## Nb6AlGa (Pm-3), Pb substituting for Ga, 1 in 4
GGA-PBEsol results
energy of substitution: 1.1 eV

## zinc-blende GaP (F-43m), Se substituting for P, 1 in 16
GGA-PBEsol results
energy of substitution: 0.8 eV